Simulation summary

With r2SCAN, we obtain for Al_Ge-Hᵢ in diamond-cubic germanium (at the measured lattice, charge 0, atom: Ge with 1 Al at 2.41 Å and 3 Ge at 2.43 to 2.44 Å, 2.4 Å from the defect) a Ge Bader charge q (ground state) of -0.54 e and a change in Ge Bader charge relative to the perfect crystal of -0.54 e.